DFT results

Compound & System & Method & Remark & Relative energy of the initial state (zero: separated neutral dangling bond and H2 gas molecule) [eV] & Apparent reaction barrier measured from the isolated neutral dangling bond and gaseous H2 [eV] & Final-state energy, EFS, with the bare neutral dangling bond and H2 in the gas phase as the energy zero [eV] & ΔE(∞), reactants and products each at infinite separation [eV] \\
\hline
a C dangling bond (backed by three Si) near the interface of nitrided SiO2 on the polar faces of 4H-SiC & 0.9 Å into the 4H-SiC from interface 2, the C face, (000-1), of 4H-SiC against nitrided SiO2, total charge 0, reaction: C• + H2 → C-H + H & HISS & one path at one site in one model; the same calculation in HSE06 missed its lab check & 0.59 & 0.85 & 0.65 & 0.19 \\